DFT-LDA run on ordered Sn0.5Si0.5O2 [Cmmm] finished: V/N = 9.9 Å³ per atom